First-principles data

When a Cs1 I3 Mg1(101̄0) slab (P6₃/mmc, no. 194) (thickness t = 21.1 Å) is calculated with r2SCAN+D4, the conduction band minimum below the vacuum level is 1.65 eV.
When a 2D sheet of Bi1 Cu1 P2 Se6 (R3̄, no. 148) (2-layer stack) is calculated with vdW-DF3-opt2, the conduction band minimum below the vacuum level is 4.34 eV.
When a Ga5 N2 P2 Sb1(112̄0) slab (R3m, no. 160) (thickness t = 7.3 Å) is calculated with HISS+SOC (remark: doubtful: this k-mesh is coarse for a metal), the conduction band minimum below the vacuum level is 4.05 eV.
We ran r2SCAN+D3(BJ) on a 2D sheet of ordered W₀.₅Mo₀.₅S₁.₅Se₀.₅ (P2/m, no. 10) (1 monolayer) (remark: doubtful) and found that its conduction band minimum below the vacuum level is 3.92 eV.